First-principles data

compound, case, theory, remark, initial-state Ga 1s core-level shift (CLS) from the mean Ga binding energy in the defect-free film [eV], defect-induced initial-state shift in the Ga 1s binding energy of the same atom [eV]
amorphous In-Ga oxide (In:Ga = 1:5), "Ga atom (neighbours O at 1.83, 1.90, 2.12 and 2.24 Å; H at 1.58 Å; nearest metal Ga at 2.88 Å; 1.58 Å from the defect) at an O vacancy holding two H (charge +2; as one H on metal and a hydroxyl; the missing O was bonded to 3 Ga; nearest metals Ga at 1.9 Å, Ga at 2.2 Å, Ga at 2.3 Å, In at 3.5 Å and Ga at 3.7 Å)", DFT (r2SCAN), "not checked against measurements; a learned potential made the glass; without the cell's charged background, about 0.2 eV higher per unit of positive charge; with the core hole its sign may differ", 0.36, 0.06
a-Ga-Zn-O (cation ratio Ga:Zn = 5:1), "Ga atom (bonded to 5 O; 3.55 Å from the defect) at an O vacancy (charge 0; the missing O was bonded to 1 Ga and 2 Zn; nearest metals Ga at 1.5 Å, Zn at 1.6 Å, Zn at 2.5 Å, Ga at 3.2 Å and Ga at 3.5 Å)", DFT (r2SCAN), not checked against measurements; a learned potential made the glass; with the core hole its sign may differ, -0.61, -0.07
amorphous In-Ga-Zn oxide (In:Ga:Zn = 1:4:1), "Ga atom (bonded to 5 O; 3.66 Å from the defect) at an O vacancy holding two H (charge 0; as two H on metals; the missing O was bonded to 3 Ga; nearest metals Ga at 2.1 Å, Ga at 2.3 Å, Ga at 2.9 Å, Zn at 3.0 Å and Ga at 3.2 Å)", DFT (r2SCAN), not checked against measurements; a learned potential made the glass; includes a lasting rearrangement of the glass; with the core hole its sign may differ, -0.14, 0.09
a-Ga2O3, "Ga atom (bonded to 5 O; 3.78 Å from the defect) at an O vacancy holding two H (charge 0; as two H on metals; the missing O was bonded to 3 Ga; nearest metals Ga at 1.8 Å, Ga at 1.9 Å, Ga at 2.0 Å, Ga at 2.8 Å and Ga at 3.2 Å)", DFT (r2SCAN), not checked against measurements; a learned potential made the glass; with the core hole its sign may differ, -0.02, -0.04
a-In-Ga-O (cation ratio In:Ga = 1:2), "Ga atom (bonded to 5 O; 1.99 Å from the defect) at an O vacancy with one H 3.4 Å away (charge +1; as H on metal; the missing O was bonded to 1 In and 3 Ga; the metals nearest to the vacant site are Ga at 1.8 Å, Ga at 2.0 Å, Ga at 2.2 Å, In at 2.7 Å and Ga at 3.3 Å)", DFT (r2SCAN), "not checked against measurements; a learned potential made the glass; without the cell's charged background, about 0.2 eV higher per unit of positive charge; with the core hole its sign may differ", -0.13, 0.47
a-Ga-Zn-O (cation ratio Ga:Zn = 2:1), "Ga atom (bonded to 4 O; 3.52 Å from the defect) at interstitial H (charge +1; as a hydroxyl; nearest metals Ga at 2.5 Å, Zn at 2.6 Å, Ga at 3.2 Å, Zn at 3.3 Å and Ga at 3.3 Å)", DFT (r2SCAN), "not checked against measurements; a learned potential made the glass; includes a lasting rearrangement of the glass; without the cell's charged background, about 0.2 eV higher per unit of positive charge; with the core hole its sign may differ", 0.07, -0.25